We ran DFT (PBEsol) on AlB2-type MgB2 (P6/mmm) (+1.5% uniaxial strain along [11-20]) and found that its density of states within about 0.2 eV of the Fermi energy is 0.235 states/eV per atom, its avg. Fermi velocity vF is 8.384 10⁵ m/s, its energy difference ΔE with respect to the unstrained lattice is 2.876 meV per atom and its uniaxial tensile stress (negative in compression) is 6.194 GPa.
When titanium nitride (TiN) (P-6m2) (on the lattice of MoN) is calculated with AM05+SOC, the density of states within about 0.2 eV of the Fermi energy is 0.718 states/eV per atom, the max. atomic spin moment ms is 0.409 μB and the max. abs. orbital moment on a single atom is 0.007 μB.
When V6TaMo (P4/mmm) is calculated with HSE06 hybrid DFT, the density of states within about 0.2 eV of the Fermi energy is 1.194 states/eV per atom.
We ran HSE06 hybrid DFT on Sc2PtAg (P4/mmm) (remark: doubtful) and found that its density of states within about 0.2 eV of the Fermi energy is 0.516 states/eV per atom and its avg. Fermi velocity vF is 6.876 10⁵ m/s.